Calculated properties

| compound | space group | system | method | remark | highest zone-center phonon frequency [cm-1] |
|---|---|---|---|---|---|
| ScPt2In | P4/mmm, #123 | - | GGA-PBEsol | without LO-TO splitting | 297 |
| LaPtO4 | P-1, #2 | - | r²SCAN | doubtful: the cells may be in different spin or electronic states, so their differences needn't come from the stated change; without LO-TO splitting | 880 |
| SrCa5P3At3 | Cm | at 6 GPa | r²SCAN | without LO-TO splitting | 310 |
| TiZrSeTe3 | P3m1, #156 | in the TiMoSeTe3 lattice | rVV10 | without LO-TO splitting | 262 |
| Ta5W | P-3m1 | - | EAM (force field) | without LO-TO splitting | 164 |
| ZnAl2Se4 | P-42m, #111 | -0.75% [110] uniaxial strain | r²SCAN | without LO-TO splitting | 411 |
| Zr4O | Pm-3m, #221 | - | MACE-MPA-0 (machine-learned potential) | without LO-TO splitting | 351 |
| Rb3O4F | I4/mmm, #139 | - | r²SCAN | without LO-TO splitting | 1220 |
| RbKPdBr4 | Pmmm, #47 | - | DFT-LDA | without LO-TO splitting | 270 |
| Zn3PI3 | Pm, #6 | -3.6% strain along the [100] axis, no transverse cell relaxation | GGA-PBEsol | without LO-TO splitting | 392 |
| LiYOSe | R3m | - | SevenNet-0+D3(BJ) (machine-learned potential) | doubtful: it relaxed to a cell whose proportions differ from the given one's by over 8%; without LO-TO splitting | 381 |
| Sn2Ge2Se3Te | Pm | +4.5% uniaxial strain along [010], other dimensions held | r2SCAN+rVV10 | without LO-TO splitting | 211 |
| Ag2AlBS4 | I-4, #82 | - | MACE-MPA-0 (machine-learned potential) | without LO-TO splitting | 540 |
| Sr2Ga2Al | Immm, #71 | - | HSE | without LO-TO splitting | 341 |
| In2PSb | R3m, #160 | - | GGA-PBEsol | without LO-TO splitting | 305 |
| CoIr3Sb4Se4 | R3, #146 | in the CoIr3Sb4Te4 lattice | HSE | without LO-TO splitting | 227 |